Calculated properties

With PET-OMat-S (machine-learned potential), we obtain for a substitutional Fe impurity at the Co site (Fe<sub>Co</sub>) (6-fold site) in Co<sub>3</sub>S<sub>4</sub> (I4<sub>1</sub>/amd) (sublattice concentration 1/12) (remark: doubtful: the cells may differ in a second way, such as a distortion that only some of them made, so their differences needn't come from the stated change) an energy of substitution of 0.1 eV.
Calculations on a substitutional Cl impurity at the I site (Cl<sub>I</sub>) (5-fold site) in ordered CsNbI<sub>1.5</sub>Br<sub>1.5</sub> (Amm2) (sublattice concentration 1/9) with r2SCAN (remark: doubtful: it includes the strain energy of another functional's geometry) yield an energy of substitution of -0.9 eV.
With PET-OMAD-S (machine-learned potential), we obtain for Nb substituting for W in WMoO6 (P4mm) (1 in 4) an energy of substitution of -0.2 eV.
With MACE-MPA-0 (machine-learned potential), we obtain for a substitutional Zn impurity at the In site (Zn<sub>In</sub>) in InIr<sub>3</sub> (Pm-3m) (sublattice concentration 1/8) an energy of substitution of -0.2 eV.
Calculations on N substituting for C (site 5 of 5) in SiC (P3m1) (1 in 20) with PBE yield an energy of substitution of 0.1 eV.
Calculations on P substituting for Ge in diamond-cubic Ge (Fd-3m) (1 in 32) with r2SCAN yield an energy of substitution of 0.8 eV.
Calculations on Ti substituting for Sc (site 1 of 2) in Y2Sc3N5 (C2/m) (1 in 9) with PET-MAD-S 1.6 (machine-learned potential) yield an energy of substitution of 0.5 eV.
With PBE, we obtain for a substitutional In impurity at the Si site (In<sub>Si</sub>) in ordered Ge<sub>0.5</sub>Si<sub>0.5</sub>C (R3m) (sublattice concentration 1/7) an energy of substitution of 2.0 eV.